Calculated properties

With optB86b-vdW, we obtain for Ti$_2$SiGe [Pmc2$_1$] (1 + 1 superlattice) a density of states N(E) averaged over approximately E$_F$ ± 0.4 eV of 0.431 states/eV per atom.

With r2SCAN, we obtain for Sn$_2$CdCa$_4$ [R$\bar{3}$m] a density of states N(E) averaged over approximately E$_F$ ± 0.4 eV of 0.220 states/eV per atom.

With rVV10, we obtain for FeMnW$_2$V$_4$ [Pmm2] a density of states N(E) averaged over approximately E$_F$ ± 0.4 eV of 0.749 states/eV per atom and a maximum local spin moment of 0.158 μB.

Calculations on IrCoTi$_8$ [P4/m] (1 + 1 superlattice) with SCAN yield a density of states N(E) averaged over approximately E$_F$ ± 0.4 eV of 1.176 states/eV per atom.